DFT results

compound, symmetry, theory, surface energy [J/m²]
Y3O2(0001) slab, P63/mmc, DFT-r2SCAN, 0.69